We ran r2SCAN+rVV10 on Rb₂PdCr₂Te₄ (No. 70) and found that its net magnetization is 0.00 μ_B/atom.

We ran r2SCAN meta-GGA on MgVBe2 (P2/m) and found that its net magnetization is 0.00 μ_B/atom.

We ran r2SCAN meta-GGA on CaIn2TiO6 (R3) (no spin) and found that its density ρ is 5.68 g/cm³ and its E_coh is 5.48 eV per atom.

When NbMn₂(101̄2) surface (No. 194) is calculated with r2SCAN meta-GGA, the surface formation energy is 2.47 J/m2.

When Li₃Mg₃AlP₄ (No. 216) is calculated with r2SCANh, the net magnetization is 0.00 μ_B/atom.

When CuB2O4 (I-4) (double counting: fixed, bands: r2scan, kelvin: 600) is calculated with r2SCAN+DMFT at 600 K with no U on the anions and a fixed double counting, paramagnetic, the maximum persistent local magnetic moment along one axis in the paramagnetic state (DMFT) is 0.60 Bohr magnetons and the largest single-axis instantaneous local moment from dynamical mean-field theory is 0.79 Bohr magnetons.

When Mg₃CdTe₄(210) surface (No. 215) is calculated with r2SCAN+rVV10, the surface formation energy is 0.53 J/m2.

We ran r2SCAN meta-GGA on Cs₃SrPtBi (No. 31) and found that its heat of formation is -0.51 eV per atom.

When Fe₃Sn₆Sb (No. 12) is calculated with r2SCAN meta-GGA, the density ρ is 7.91 g/cm³, the E_compound − E_competing phases is 234 meV/atom, the E_coh is 3.38 eV per atom and the density of states at the Fermi level is 0.47 per eV per atom.

We ran r2SCAN meta-GGA on the (100) surface of ScAsO4 (I41md) and found that its surface formation energy is 0.67 J/m2.

We ran LAK on AgRuF₄ (No. 14) (remark: the magnetic order is undecided) and found that its net magnetization is 0.17 μ_B/atom.

When K₃SrV₃O₃H₉F₂₃ (No. 143) is calculated with HSE06 hybrid DFT, the calculated E_g is 5.31 eV.